Computed values

Within r2SCAN meta-GGA, a neutral He interstitial in Zn3Ga3Al in R-3 (28-atom cell) is found to have a maximum host-atom displacement of 1.341 Å.